## α-cristobalite SiO2(101) with 4.9 single silanols per nm², reaction O-Zr(NMe2)3* → O-Zr(NMe2)(NMeCH2)* + HNMe2 (hydrogen transfer between ligands; following O-H* + Zr(NMe2)4 → O-Zr(NMe2)3* + HNMe2; the grafted Zr is bonded to one O and one OH of the surface), 1.63 nm² cell
rev-vdW-DF2//r2SCAN+rVV10 results
remark: not checked against measurements; a lower path may exist
activation barrier: 1.30 eV

## polar o-ZrO2 with 3.12% of the cations replaced by Sr and 1.56% of the O sites left vacant as compensation, fully relaxed, single Zr31SrO63 SQS
r2SCAN results
mean static permittivity (at fixed strain): 26.0
static permittivity along the long axis a (at fixed strain): 22.2
static permittivity along b (at fixed strain): 27.4
static permittivity along the polar axis c (at fixed strain): 28.5

## monoclinic HfO2(001) film with Ti3AlC(001) top and bottom electrodes, C atom (bonded to 6 Ti at 2.04 to 2.16 Å; 4.0 Å from the defect's centre; 2.0 Å into the electrode from the electrode's outer plane) at a C vacancy (2.0 Å into the electrode from the electrode's outer plane) in a stack
PBEsol ΔSCF on r2SCAN geometries results
remark: atoms' shifts narrowly missed their lab check; one small model of the interface; the stack's own moments are left out
core-level C 1s binding-energy shift (relative to the same atom without the defect): 0.05 eV
initial-state part of the C 1s shift (relative to the same atom without the defect): 0.07 eV
final-state (screening) part of the C 1s shift (relative to the same atom without the defect): -0.02 eV

## the reaction CH3CH2CH3* → CH3CH2CH2* + H* on Ni/Si-terminated NiSi(010) (axes b < a < c)
rev-vdW-DF2 results
remark: this method missed its lab check
activation barrier from the adsorbed reactant: 1.26 eV
energy of the transition state relative to the gas-phase reactant: 0.94 eV

## reaction AlCpI2* → AlCpI* + I* on Al/Sc-terminated Al3Sc(111)
rev-vdW-DF2 results
remark: this method missed its lab check
activation barrier from the adsorbed reactant: 0.08 eV
energy of the transition state relative to the gas-phase reactant: -2.37 eV

## a-InGaZnO4 (low density, 5.24 g/cc), O atom (bonded to 2 Ga and 1 Zn; 2.71 Å from the defect) at an O vacancy holding two H (charge +2; as one H on metal and a hydroxyl; the missing O was bonded to 2 Ga and 1 Zn; nearest metals Ga at 1.7 Å, Ga at 1.9 Å, In at 4.0 Å, Ga at 4.0 Å and Zn at 4.2 Å)
LAK on r2SCAN geometries results
remark: such values missed their lab check; a learned potential made the glass
quadrupole coupling C_Q of ¹⁷O: 4.41 MHz

## Si-terminated fluorite NiSi2(111) / about 10 Å of melt-quenched TaN / Si-terminated fluorite NiSi2(111) junction, mean of 3 small samples, listed from the bottom up, close-packed rows parallel, the two leads twinned
r2SCAN + Landauer transport results
remark: this method missed its lab check on sharp joins of pure metals; a learned potential made the glass
specific resistance: 9.70 fΩ m²

## tricarbonyl(2,3-dimethylbutadiene)ruthenium adsorbed on amorphous Si2N2O with 1.7 NH2, 3.4 OH and 3.4 NH per nm², not dissociated, surface concentration 0.85E14 cm-2
r2SCAN+rVV10 results
remark: one small patch, and a learned potential made the glass; the surface is metastable, as it has a lower form
shortest nonbonded distance from adsorbate H to surface O: 2.36 Å
largest change in Ru-C bond length on adsorption: 0.023 Å

## NH2/H-terminated AlN(10-10) (one NH2 on each top-layer Al, one H on each top-layer N), F atom (in F5W; bonded to W) of the adsorbed product of the step N-H* + WF6 → N-WF5* + HF, adsorbate coverage of 1.08 per nm²
HSE06 ΔSCF on r2SCAN+rVV10 geometries results
remark: not checked against measurements; the product may have lower forms
core-level F 1s binding-energy shift (relative to F bonded to W in gaseous WF6): -6.20 eV

## reaction HBr* → Br* + H* on Si-terminated C54-TiSi2(111) precovered with 18.4 Si per nm², slab area 1.36 × 10⁻¹⁴ cm² per cell
optB88-vdW//rev-vdW-DF2 results
remark: the same calculation in rev-vdW-DF2 missed its lab check on clean surfaces' barriers; the surface itself rearranges; the layer rearranges into a lower form than its reference; the layer is metastable; a lower path, on which other bonds change too, may exist
energy of the transition state relative to the gas-phase reactant: -0.47 eV

## gaseous W, name: tungsten atom
ωB97M-V//ωB97X-D3(BJ) results
remark: not checked against measurements; a ground state's spin is unsure
adiabatic electron affinity: 1.06 eV

## O + Zn system (two neutral atoms in free space), pair energy minus the sum of the isolated-atom energies, lowest state found
scalar-relativistic ωB97M-V results
remark: not checked against measurements
interaction energy (1.5 Å apart): -0.510 eV
interaction energy (1.6 Å apart): -1.091 eV

## H/Si0.5Ge0.5(100)-(2×1) with two H per dimer, one on each atom, Cl atom (in Cl2HMoO; bonded to Mo; one of 2 alike) of reacted MoO2Cl2 (split into Cl2HMoO (with H from the slab, on Ge) and O (on Si)), adsorbate coverage of 0.82 per nm²
r2SCAN ΔSCF on r2SCAN+rVV10 geometries results
remark: not checked against measurements; one random arrangement of the alloy; other products may be lower; less sure, as electrons probably drifted into a level that the hole pulls down
core-level Cl 2p3/2 binding-energy shift (relative to Cl bonded to Mo in gaseous MoO2Cl2): -2.74 eV
final-state (screening) part of the Cl 2p3/2 shift (relative to Cl bonded to Mo in gaseous MoO2Cl2): -2.05 eV

## c-BAs, Co_B, total magnetization (μB): 2 for q = 0, 3 for q = -1
HSE06 results
remark: from an extrapolated curve; such barriers missed their lab check, and real ones can be far lower
classical capture barrier from the configuration-coordinate curves (hole capture at charge -1): 0.32 eV

## a-In-Ga-O (cation ratio In:Ga = 2:1), In atom (bonded to 6 O at 2.12 to 2.45 Å), quenched, defect-free, sample ID 1
HSE06 on r2SCAN geometries results
remark: such values missed their lab check, which had only other elements; a learned potential made the glass
quadrupole coupling C_Q of ¹¹⁵In: 263 MHz

## tetragonal polymorph of HfO2 (P42/nmc) with 3.12% of its cation sites taken by Y and 3.12% by Nb, fully relaxed, single Hf30YNbO64 SQS
r2SCAN+rVV10 results
remark: this method missed its lab check
energy relative to the polar Pca21 phase: 68.4 meV per formula unit

## clean (-111) surface of monoclinic HfO2, ordered monolayer of the thiol C11H25NS (R-SH → RS* + H*, R = 11-aminoundecyl, H* on a surface anion), grafting density 4.58 molecules/nm², 2 per simulation cell
rev-vdW-DF2 results
remark: this kind of calculation missed its lab check; protons moved, so the layer isn't quite the equation's product
monolayer thickness (from the uncoated surface's top atom to the molecules', not counting H): 13.1 Å

## slab model of the orthorhombic Pca21 ZrO2 (110) surface (free-standing, 3 cation layers), bulk P ∥ c, clean slab
r2SCAN+rVV10 results
remark: not checked against measurements
energy of the crystal that it was cut from relative to the bulk monoclinic (P21/c) phase: 34.8 meV per cation

## HfOsGe [P-62m], r2SCAN structure
r2SCAN results
product ρλ of resistivity and mean free path (constant mean free path, along a): 38.7 ×10⁻¹⁶ Ω m²
product ρλ of resistivity and mean free path (constant mean free path, along c): 7.37 ×10⁻¹⁶ Ω m²
product ρλ of resistivity and mean free path (constant mean free path, from the conductivity's mean over directions): 16.0 ×10⁻¹⁶ Ω m²

## Ge, Fe_i, q = +1, spin state 2S = 3
r2SCAN results
remark: rough, as its electronic state depends on the k-points
distance from Fe to Ge (the 2 nearest Ge): 2.52 Å
distance from Fe to Ge (the 3rd nearest Ge): 2.53 Å
distance from Fe to Ge (the 4th nearest Ge): 2.55 Å
distance from Fe to Ge (the 5th to 6th nearest Ge): 2.80 Å
distance from Fe to Ge (the 7th nearest Ge): 2.81 Å
distance from Fe to Ge (the 8th to 9th nearest Ge): 2.94 Å

## Cu adatom on Rh(100)
transition-state theory on PBEsol with r2SCAN+rVV10's prefactor results
remark: the same calculation in r2SCAN+rVV10 missed its lab check on barriers
rate per path of hopping in the easiest direction (25 °C): 13 s⁻¹
rate per path of hopping in the easiest direction (100 °C): 2600 s⁻¹
rate per path of hopping in the easiest direction (250 °C): 1.1e+06 s⁻¹
rate per path of hopping in the easiest direction (400 °C): 3e+07 s⁻¹

## Ga2O3 in non-crystalline form, reaction Ga-O + H2O → Ga-OH + H-O of one molecule with one Ga-O bond, for one 1.79 Å Ga–O bond selected for low product energy, attacked Ga coordinated by 4 O, leaving O by 2 Ga, Ga–O–Ga angle 103°
r2SCAN on r2SCAN+rVV10 geometries results
remark: the same calculation in r2SCAN+rVV10 missed its lab check on reaction energies; a learned potential made the glass; other bonds change too; the search is unsure in glasses with a metal; the attacked bond doesn't fully break
reaction energy (from the free gas and the empty glass, negative if favourable): -1.05 eV

## V_O near the m-HfO2(001)/a-SiO2 interface, layer: amorphous SiO2, distance from interface 1: 0.6 Å, bonded atoms: 1 Hf + 1 Si
HSE06 results
remark: one site in one model; this method missed its lab check
isotropic Hf-177 hyperfine coupling of the atom with the most spin (charge state +1): -24.9 MHz

## amorphous InGaZnO_x (In/Ga/Zn molar ratio 5/1/6), O atom (bonded to 1 In, 1 Ga and 2 Zn; 2.59 Å from the defect) at an O vacancy holding one H (charge -1; as H on metal; the missing O was bonded to 1 In, 1 Ga and 1 Zn; nearest metals In at 1.7 Å, In at 2.0 Å, In at 2.3 Å, Zn at 2.3 Å and Zn at 3.7 Å)
r2SCAN results
remark: such values missed their lab check; a learned potential made the glass; the structure isn't a minimum in HSE06; metals trap two of the electrons, and in HSE06 such forms are almost never as stable as charge +1; the sign means little, as η is near 1
quadrupole coupling C_Q of ¹⁷O: 2.57 MHz
field-gradient asymmetry η: 0.90